Calculated properties

formula & symmetry & system & functional & remark & result \\
\hline
elemental ruthenium (Ru) & P6$_3$/mmc & suspended (11-20)-oriented film, 0.68 nm in thickness,, 5-atomic-layer slab, ordered H adsorption on the top side at a coverage of 5 × 10¹⁴ atoms/cm², conduction along [0001] at 300 K & PBEsol on rescaled r2SCAN geometries & not checked against measurements; functionals differ widely on its moments & ballistic conductance per width (Fermi level shifted by -0.2 eV) 9.50 G₀/nm; ballistic conductance per width (Fermi level shifted by -0.1 eV) 10.4 G₀/nm; ballistic conductance per width (Fermi level shifted by +0.1 eV) 9.90 G₀/nm; ballistic conductance per width (Fermi level shifted by +0.2 eV) 11.0 G₀/nm \\
H loss from adsorbed H$_2$O to give OH* and H* on Ir(211) after preadsorption of 1.6 C5H5 per nm² & - & supercell area of 1.82 nm² & harmonic transition-state theory on RPBE//rev-vdW-DF2 & any barrier to entering the layer is left out & log10 of the reaction probability per collision from the gas (300 °C, if the layer doesn't block it) -5.2 \\
reactant complex of the gas-phase ligand exchange Ti(CH3)CpCl2 + Al(CH3)3 → Ti(CH3)2CpCl + Al(CH3)2Cl & - & spin singlet & PBE0-D3(BJ)//ωB97X-D3(BJ) & not checked against measurements & enthalpy at 298 K relative to the separated reactants -43.2 kJ/mol \\
α-cristobalite SiO$_2$(101) surface with 4.9 single silanol groups/nm² & - & reaction O-WF5* + tBuOH → O-WF4(OtBu)* + HF (co-reactant's ligand exchange; following O-H* + WF6 → O-WF5* + HF; the grafted W is bonded to one O of the surface), cell area 1.63 nm² & HSE06-D3(BJ)//r2SCAN+rVV10 & - & calculated gap of the thin slab with its surface states (before the step) 4.50 eV; highest occupied level of the slab (before the step, relative to vacuum) -9.40 eV; lowest unoccupied level of the slab (before the step, relative to vacuum) -4.90 eV; calculated gap of the thin slab with its surface states (at the transition state) 4.80 eV; calculated gap of the thin slab with its surface states (after the step, with any gaseous product gone) 5.05 eV; highest occupied level of the slab (after the step, with any gaseous product gone, relative to vacuum) -9.00 eV \\